Calculated properties

IrZr3 (#121) by r2SCAN meta-GGA → bulk modulus 126 GPa